{"compound": "Al4Sb3Bi", "space_group": "Cm, #8", "method": "HSE", "calculated lowest direct bandgap [eV]": 1.396}
{"compound": "Mg2SnSiO6", "space_group": "R3", "system": "+2.4% uniaxial strain along [0001]", "method": "PBE+D3(BJ)", "strain energy per atom [meV atom⁻¹]": 4.385, "σ (uniaxial, tension positive) [GPa]": 5.696}
{"compound": "Al7As4Sb3", "space_group": "R3m, #160", "system": "-1.5% (0001) biaxial strain", "method": "GGA-PBE", "calculated lowest direct bandgap [eV]": 0.506}
{"compound": "Pb2ZrNbO6", "space_group": "P4/mmm", "system": "+1% uniaxial strain along [001]", "method": "GGA-PBEsol", "DOS near EF (about ±0.2 eV) [states/eV per atom]": 0.327, "strain energy per atom [meV atom⁻¹]": 1.099, "σ (uniaxial, tension positive) [GPa]": 2.675}
{"compound": "La2AlAs3", "space_group": "P-6m2, #187", "method": "GGA-PBEsol", "DOS near EF (about ±0.2 eV) [states/eV per atom]": 0.507}
{"compound": "MoNbCN", "space_group": "P4/mmm", "method": "SevenNet-l3i5 (machine-learned potential)", "remark": "without LO-TO splitting", "highest optical phonon frequency at Γ [1/cm]": 521}
{"compound": "ZnSiN2", "space_group": "R3m, #160", "method": "PET-MAD-S 1.6 (machine-learned potential)", "modulus of rigidity (Hill average) [GPa]": 98.49, "Hill-averaged Young's modulus [GPa]": 251.1, "C11 [GPa]": 347.4, "C12 [GPa]": 112.6, "C13 [GPa]": 95.89, "C33 [GPa]": 370.7}
{"compound": "FeCoPt", "space_group": "I4mm", "method": "GGA-PBEsol", "DOS near EF (about ±0.2 eV) [states/eV per atom]": 1.141, "Fermi-surface average of vF [10⁵ m/s]": 2.939, "spin polarisation in the vicinity of the Fermi level [%]": -57.19, "largest local spin magnetic moment μ_spin [μB]": 2.724}
{"compound": "MnVO3", "space_group": "R-3, #148", "system": "under 1.5 GPa", "method": "GGA-PBE", "total magnetic moment per atom [μB per atom]": 0.80}
{"compound": "KLuSTe", "space_group": "R3m", "system": "on the lattice of KLaSTe", "method": "DFT-LDA", "calculated Eg [eV]": 1.73}
{"compound": "marcasite FeS2", "space_group": "Pnnm", "system": "+1.6% uniaxial strain along [001], other dimensions held", "method": "GGA-PBE", "minimum optical phonon frequency ω_min at the Γ point (imaginary modes negative) [1/cm]": 213.0}
{"compound": "Cs2SnICl5", "space_group": "I4mm, #107", "system": "+3% (100) biaxial strain", "method": "GGA-PBE", "orientationally averaged effective hole mass (harmonic average) [m₀]": 1.374, "strain energy per atom [meV atom⁻¹]": 2.332, "mean in-plane normal stress in the tension-positive convention [GPa]": 0.382}